With r2SCAN+rVV10, we obtain for monoclinic Rb₆AuI₅ (C2/m) a closest Rb–Au contact distance of 3.52 Å and a closest Rb–I contact distance of 3.61 Å.